Simulation summary

Ba3SeTe2 [#187], ordered P-6m2 structure with 38% unlike-atom pairs by PET-OMat-S (machine-learned potential) -> atomic volume 42.1 Å3/atom
ordered Ge0.3Si0.7 [#160] by GFN1-xTB (tight binding) -> conduction-band effective mass 0.35 m0
VNbCN [#156] by PBEsol -> atomic volume 9.6 Å3/atom
ordered Ba0.5Sr0.5Si2 [#119], (001) biaxial strain, ε = +1.5% by PBEsol -> computed energy band gap 0.00 eV
intermetallic ScFePd [#74] by MACE-MPA-0 (machine-learned potential) -> atomic volume 16.2 Å3/atom
MnCl2, sheet by MACE-MPA-0 (machine-learned potential) -> softest optical mode frequency at q = 0 (negative if unstable) 117.7 cm-1
Cd5ZnS5Se [#3], +3% strain applied along the [001] axis by r2SCAN+rVV10 -> computed lowest direct bandgap 1.414 eV
intermetallic HfCo3 [#166] by PBEsol -> atomic volume 12.4 Å3/atom
NaMnIrO4 (sodium manganese iridium oxide) [#95] by r²SCAN -> net magnetic moment μ 0.43 Bohr magnetons per atom
rutile TiO2 [#136], +4.5% shear, axes [001] and [100] by HSE03 -> computed energy band gap 3.07 eV [measured: unstrained TiO2 (rutile, P42/mnm): band gap 3.1 eV (bulk)]
Hf4C3N [#166], (0001) biaxial strain, ε = +1% by AM05 -> electronic DOS in a window of about ±0.2 eV centered on the Fermi energy 0.146 states/eV per atom
intermetallic Ag3Cu3Sn2 [#25], (001) biaxial strain, ε = -1% by LDA -> atomic volume 15.5 Å3/atom
cubic perovskite SrHfO3 by PBEsol -> atomic volume 13.8 Å3/atom
Cr4C3N [#221] by PBE (remark: not the ground state) -> electronic DOS in a window of about ±0.2 eV centered on the Fermi energy 0.851 states/eV per atom, spin polarisation near the Fermi level 42.12 %, maximum spin magnetic moment on a single atom 1.577 μB
Ta2W2MoN5 (tantalum tungsten molybdenum nitride) [#156] by PBEsol (remark: doubtful: the k-mesh, or the interpolation on it, may be too coarse) -> electronic DOS in a window of about ±0.2 eV centered on the Fermi energy 0.389 states/eV per atom
face-centered cubic Sc by PBEsol -> incompressibility 54 GPa [measured: Sc (P63/mmc): bulk modulus 56.7 GPa (298 K)]